{"formula": "Sc2CoSiAs4", "sg": "P-6m2", "xc": "PBEsol", "formation energy [eV/atom]": -0.1}
{"formula": "manganese aluminum carbide Mn3AlC", "sg": "Pm-3m", "case": "FM", "xc": "PBE", "formation energy [eV/atom]": -0.2}
{"formula": "B2 CoFe", "sg": "Pm-3m", "xc": "rSCAN", "formation energy [eV/atom]": -0.2}
{"formula": "thallium aluminum telluride TlAlTe2", "sg": "I4/mcm", "xc": "PBEsol", "formation energy [eV/atom]": -0.4}
{"formula": "cobalt platinum silicide CoPt3Si4", "sg": "Pm", "xc": "r²SCAN", "remark": "doubtful: it includes the strain energy of another functional's geometry", "formation energy [eV/atom]": -0.6}
{"formula": "Ni2Sn3O8", "sg": "C2", "xc": "PBE+U", "formation energy [eV/atom]": -1.6}
{"formula": "GaAlS3", "sg": "C2/m", "xc": "r²SCAN", "formation energy [eV/atom]": -1.0}
{"formula": "Hg3S2Se", "sg": "P3m1", "xc": "MACE-MPA-0 (machine-learned potential)", "formation energy [eV/atom]": -0.2}
{"formula": "In2Al2PBi3", "sg": "Pmm2", "xc": "PBEsol", "formation energy [eV/atom]": 0.0}
{"formula": "Sn5Ge3", "sg": "Cm", "xc": "PBEsol", "formation energy [eV/atom]": 0.1}
{"formula": "scandium indium aluminum nitride ScInAlN3", "sg": "C2/m", "xc": "vdW-DF2", "formation energy [eV/atom]": -1.0}
{"formula": "Mo-Al-Sn compound Mo6AlSn", "sg": "Pm-3", "xc": "LDA", "formation energy [eV/atom]": -0.1}
{"formula": "Mn-Fe-Pt compound MnFePt2", "sg": "Pmmm", "xc": "PBEsol", "remark": "not the ground state; doubtful: it includes the strain energy of another functional's geometry", "formation energy [eV/atom]": -0.2}
{"formula": "GePSe3", "sg": "C2/m", "xc": "WC", "remark": "doubtful: it includes the strain energy of another functional's geometry", "formation energy [eV/atom]": -0.2}
{"formula": "bismuth scandium aluminum oxide Bi2ScAlO6", "sg": "P4/mmm", "xc": "PBEsol", "formation energy [eV/atom]": -2.1}
{"formula": "Al2NP", "sg": "P3m1", "xc": "MACE-MPA-0 (machine-learned potential)", "formation energy [eV/atom]": -0.8}